Calculated properties

* amorphous InGaZnO4 cooled from the melt at 3 K/ps, Ga atom (bonded to 4 O; 3.12 Å from the defect) at an O vacancy holding one H (charge +1; as H on metal; the missing O was bonded to 2 In and 1 Zn; nearest metals Zn at 2.1 Å, In at 2.1 Å, In at 2.1 Å, Ga at 3.0 Å and Zn at 3.5 Å): LAK on r2SCAN geometries (remark: such values missed their lab check; a learned potential made the glass) ⁷¹Ga NMR quadrupolar coupling parameter C_Q -20.9 MHz